Simulation summary

compound  symmetry  system  experiment  method  ΔEf [eV per atom]
Ba3CaGeN4  P-1  -  -  r2SCAN  -0.76
CoCuIn2Se5  I-42d, no. 122  -  -  r²SCAN+rVV10  -0.45
O7SSrTa  R-3m, no. 166  -  -  r2SCAN  -2.25
α-O3Rh2  -  -  O3Rh2 (phase not stated): formation enthalpy -383 kJ/mol (298 K)  r2SCAN  -0.89
TiO(CO3)  Fdd2  -  -  r²SCAN+rVV10  -2.34
Zr3CoZn  Cmc21  -  -  r2SCAN  -0.24
Sr2CuNiCoFeN4  P21/m  -  -  r2SCAN  -0.31
InTe3V  P2_1/m, no. 11  -  -  r²SCAN+rVV10  -0.43
Y2BiNiO6  P1  -  -  r²SCAN+U+rVV10  -2.54
BaCaSn4  R-3m, no. 166  -  -  r2SCAN  -0.60
CrRu2Ta  Fm-3m, no. 225  -  -  r2SCAN  -0.21
AsIrS3  Cc, no. 9  -  -  r²SCAN+rVV10  -0.29
GeO6Y2Zn  P2_1/c, no. 14  -  -  r2SCAN  -2.85
CaSn2  R-3m, no. 166  -  -  r²SCAN+rVV10  -0.57
GaGeO2  C2/m, no. 12  no spin  -  r²SCAN+rVV10  -1.48
La2O6RhY  Pc, no. 7  -  -  r2SCAN  -3.05
Fe2GaNb2Ru2Ti  P-4m2, no. 115  -  -  PBEsol  -0.34
Sb2Se5Si  P2_1/c, no. 14  -  -  r²SCAN+rVV10  -0.34
MnScN2  Pmc21  -  -  r2SCAN  -1.37
Mg3O5Zr  Pmma, no. 51  -  -  r2SCAN  -3.17
Co2Sn13  P-1, no. 2  -  -  r2SCAN  0.13
C2CuF12Fe2GeO4  C2/c, no. 15  -  -  r²SCAN+U+rVV10  -2.16
MnTe3Y  P2_1/m, no. 11  -  -  r²SCAN+rVV10  -0.99
CdZnSn2Sb4  I-4m2  -  -  r²SCAN+rVV10  0.08
CoCrFeMnN4  P3m1, no. 156  -  -  r2SCAN  -0.27
orthorhombic GeN2Zn  -  -  -  HSE06  -0.26
AsFTi2  P2_1/m, no. 11  -  -  r²SCAN+rVV10  -1.82
Al2Ge3N4  Pca2_1, no. 29  -  -  r2SCAN  -0.69
Li10ZnSn4Te5Se9  R3  -  -  HSEsol  -0.78
GaO6Sc2Ti  R-3, no. 148  -  -  HSE06  -3.14
Zr5TiN2  C2  -  -  r2SCAN  -1.02
delafossite CoCuO2  R-3m, no. 166  -  -  HSE06  -1.08